Computed values

We ran r²SCAN+rVV10 on LiAlSiSe4 (I222) (remark: without LO-TO splitting) and found that its highest Γ-point phonon frequency is 472 cm⁻¹.
When tetragonal V$_2$ZrHgO$_8$ (I-4) (temperature: 300) is calculated with PBEsol, the phonon thermal conductivity κ$_{ph}$ in the best heat-conducting direction at 300 K (Boltzmann transport, PBEsol functional) is 3.10 W m⁻¹ K⁻¹, the lattice thermal conductivity along the least conductive direction at 300 K (BTE, PBEsol) is 2.16 W m⁻¹ K⁻¹, the PBEsol-BTE phonon thermal conductivity anisotropy factor (maximum/minimum) at T = 300 K is 1.44, the average lattice thermal conductivity of the isotopically pure crystal at 300 K (BTE, PBEsol) is 2.79 W m⁻¹ K⁻¹, the PBEsol average phonon linewidth normalized by frequency at 300 K is 3.3 % and the MFP above which phonons contribute half of κ$_L$ at 300 K from the Boltzmann transport equation with PBEsol is 10.3 nm.
When Li2ZrTeO6 (R3) is calculated with a switching path (energies and Berry phases in r²SCAN), the intrinsic coercive electric field E$_c$ is 8.5 MV/cm.
We ran HSE06 on monoclinic BiCaNaSe$_3$ (Cm) and found that its calculated E$_g$ is 1.79 eV.
When orthorhombic CoZrP (Pnma) is calculated with r2SCAN, the net magnetization is 0.00 μB/atom.
We ran rev-vdW-DF2 on GeF2 (P212121) and found that its density ρ is 3.78 g/cm^3 and its energy relative to competing phases is -19 meV per atom. When it is measured, the density is 3.64 g/cm³ (orthorhombic, 298 K).
We ran r²SCAN, from the optical spectrum on rhombohedral SnY$_2$Se (R-3m) and found that its plasma frequency ω$_p$ of the free electrons is 2.58 eV.
We ran PBEsol on hexagonal PdMo$_4$P$_5$ (P6$_3$/mmc) and found that its density ρ is 7.48 g/cm^3 and its total DOS at the Fermi energy is 0.30 per eV per atom.
We ran r2SCAN on LiLa3O (Pm-3m) (no spin) and found that its ΔH$_f$ is -1.16 eV atom⁻¹.
When β-AuSe (C2/m) is calculated with r²SCAN, from the Fermi surface, the average plasma frequency ω$_p$ is 1.36 eV.
When tetragonal CuPd$_2$H$_2$ (I4/mmm) is calculated with PBEsol, the cell volume per atom is 9.1 Å³ per atom.
We ran r²SCAN+rVV10 on ScOBr (Pmmn) and found that its net magnetization is 0.00 μB/atom.
We ran optB86b-vdW on tetragonal ZnHgO$_2$ (P-4m2) and found that its density ρ is 8.48 g/cm^3, its energy relative to competing phases is 100 meV per atom and its total DOS at the Fermi energy is 0.03 per eV per atom.
We ran r²SCAN, for one domain at 0 K on orthorhombic Li$_2$GeO$_3$ (Pna2$_1$) and found that its magnitude of the longitudinal piezoelectric coefficient d$_{33}$ along c is 5.9 pC/N.
When tetragonal AlNaBr$_4$ (I-42m) is calculated with r²SCAN+rVV10, the ΔH$_f$ is -1.44 eV atom⁻¹.
When monoclinic RbGeCl$_3$ (P2$_1$/m) is calculated with r2SCAN, the density ρ is 2.81 g/cm^3, the energy relative to competing phases is -47 meV per atom and the cohesive energy E$_c$ is 3.22 eV atom⁻¹.
When B2 MgTm is calculated with PBEsol, the mean linear thermal expansion coefficient at 300 K (full QHA, PBEsol) is 15.5 ppm/°C, the degree of compensation of positive thermal expansion by NTE modes at T = 300 K, calculated with PBEsol is 0.0 % and the adiabatic compression heating coefficient at 300 K calculated with PBEsol is 8.2 K/GPa.
When cubic Al$_3$Cd$_2$O$_6$ (I-43m) is calculated with an independent-particle absorption spectrum (r²SCAN, shifted to HSE06's gap), the birefringence Δn at 589 nm is 0.000, the 589 nm refractive index is 1.93 and the calculated absorption onset relative to the band gap is 0.06 eV.
We ran r²SCAN+rVV10 on rhombohedral Mg$_2$PI (R-3m) and found that its net magnetization is 0.00 μB/atom.
We ran r2SCAN on rhombohedral FeLa$_2$LiO$_6$ (R-3) and found that its net magnetization is 0.00 μB/atom.
We ran Boltzmann equation in PET-MAD (on a structure that the potential relaxed and DFT didn't) on trigonal GaScF$_6$ (P312) (temperature: 300) and found that its mean free path above which phonons carry half of the heat at 300 K (Boltzmann transport, machine-learned potential) is 27.1 nm.
We ran PBEsol on δ-Al$_3$Pd$_2$ (P-3m1) and found that its intrinsic resistivity at 300 K is 6.4 uOhm cm.
When LiGe2As3 (Cmc21) is calculated with r²SCAN+rVV10, the ΔH$_f$ is -0.19 eV atom⁻¹.
We ran r²SCAN+rVV10 on tetragonal BeSc$_2$C$_2$ (I4/mmm) and found that its cell volume per atom is 12.6 Å³ per atom.